Calculated properties

* HfAuIn (Cmcm, #63), (001) surface, 8.4 Å film: DFT-r2SCAN surface energy 1.35 J/m²
* CuGePS (R3m), (11-20) surface, 5.6 Å film: DFT-HSE06 (remark: doubtful: it includes the strain energy of another functional's geometry) surface energy 0.69 J/m²